DFT results

* wurtzite-type AlN with magnesium substituted on 16.7% and titanium on 16.7% of the cation sites, (0001) film at -2% biaxial strain, one quasi-random Al32Mg8Ti8N48 cell, uniform polarization reversal through the layered hexagonal structure: HSE06 on r²SCAN+rVV10 geometries calculated band gap (at the transition state) 1.52 eV